Calculations on a 2D slab of Hf₂SnSe₆ [P3̄1m, No. 162] (3-layer stack) with HSE12 yield a valence band maximum below the vacuum level of 6.51 eV.
With HSE06+D3, we obtain for a 2D slab of AsSe₂ [C2, No. 5] (1 monolayer) a valence band maximum below the vacuum level of 5.82 eV.
Calculations on a sheet of TaTe4I [P-1] (1 layer) with HSE06+D3 yield a valence band maximum below the vacuum level of 5.47 eV.
Calculations on the (100) Ge₅Si surface [P2₁, No. 4] (11.8 Å layer with hydrogen surface passivation) with r²SCAN yield a valence band maximum below the vacuum level of 5.04 eV.
With vdW-DF-cx, we obtain for the (100) Al₆PAs₅ surface [C2, No. 5] (12.0 Å slab) a valence band maximum below the vacuum level of 5.36 eV.
Calculations on the (010) surface of Ga2Si2O7 [P21/c] (14.1 Å film) with HSE06 yield a valence band maximum below the vacuum level of 8.92 eV.
Calculations on the (010) surface of SrHOBr [C2/m] (4.2 Å film) with MS1 yield a valence band maximum below the vacuum level of 6.23 eV.
Calculations on a 2D slab of WMoSe₂Te₂ with TM yield a valence band maximum below the vacuum level of 4.98 eV.
With r²SCAN, we obtain for the (110) Al₂SiTe surface [I4̄2d, No. 122] (6.3 Å slab) a valence band maximum below the vacuum level of 5.18 eV.
Calculations on the (010) surface of KAuCdS2 [P2/c] (5.3 Å film) with HISS yield a valence band maximum below the vacuum level of 5.69 eV.
Calculations on a (110)-oriented slab of CdZnS₂ (~10 Å slab cut parallel to {21-30} of the hexagonal parent structure, with Se occupying the outermost S sites) with HISS yield a valence band maximum below the vacuum level of 6.63 eV.
Calculations on the (100) TiRuO₃ surface [P2₁/m, No. 11] (10.4 Å slab) with r²SCAN yield a valence band maximum below the vacuum level of 5.63 eV.